Calculated properties

With DFT-r2SCAN, we obtain for Sr2RhCd (P21/m) a magnetic moment of 0.0 μB/atom.